Compound  Space group  Case  Theory  Result
CoNi3P8 (cobalt nickel phosphide)  R-3, No. 148  -  isotropic Eliashberg theory in PBEsol  T_c (isotropic Migdal–Eliashberg) 1.0 K
BiOCl  P4/ncc  scheme: MBD-FI, parts: layers  HSE06+TS (on r²SCAN+rVV10's structures)  HSE06 exfoliation energy E_exf with TS dispersion correction 9.9 meV/Å²